Task: estimate the PBE+D3(BJ) result for a two-dimensional structure of SnSSe (P2/m) (2-layer).
Answer: mean distance to the closest neighbouring atom 2.636 Å, vertical distance between the top and bottom atoms 9.189 Å and mean layer spacing 5.940 Å

Q: What does PBEsol give for Rb₂AgSbCl₆ (Fm3̄m)?
A: The maximum zone-centre phonon frequency ω_max of the modelled cell is 277.9 cm⁻¹.

Task: estimate the HSE06 result for a two-dimensional structure of rhombohedral chromium(III) chloride (2-layer).
Answer: electron affinity (EA) 4.4 eV

Q: What does PBE give for the C_N defect in NbMoN₂ (P6₃/mmc) (substitution level 1/16)?
A: The lattice parameter a is 2.895 Å, the lattice parameter c is 11.56 Å, the average distance from the dopant site to its 6 nearest neighbors is 2.206 Å and the volume change per atom is 0.249 %.

Q: What does r2SCAN give for the (100) surface of t-hafnium oxide (thickness t = 7.2 Å)?
A: The E_vac − E_VBM is 6.2 eV.

Task: estimate the PBEsol result for Li₂TaNbO₆ (R3).
Answer: mean atomic volume 11 Å3/atom

Task: estimate the r2SCAN result for the (100) surface of monoclinic titanium monoxide (thickness t = 12.3 Å) (remark: doubtful: it includes the strain energy of another functional's geometry).
Answer: surface energy 2.5 J/m^2

Q: What does r2SCAN give for the (001) surface of NiFe (Pmma) (8.6 Å film)?
A: The E_vac − EF is 4.6 eV.

Q: What does PBEsol give for Zn2TeS (P-4m2)?
A: The ρ is 5.162 g/cc, the mean distance to the closest neighbouring atom is 2.428 Å, the mean bond length at the Te site for 4-fold coordination is 2.584 Å and the mean bond length at the S site for 4-fold coordination is 2.376 Å.

Task: estimate the r2SCAN result for CsCl-type RuSi (Pm-3m).
Answer: density of states N(E) averaged over approximately EF ± 0.4 eV 0.129 states/eV per atom

Q: What does LDA give for the (001) surface of Ir2Al9 (P21/c) (13.1 Å film)?
A: The calculated VBM–CBM gap is 0.0 eV.

Q: What does PET-MAD-S 1.6 (machine-learned potential) give for a sheet of ZrTaS2Se2 (Pm) (1 layer) (remark: doubtful: it includes the strain energy of another functional's geometry)?
A: The formation energy per atom is -1.3 eV atom⁻¹.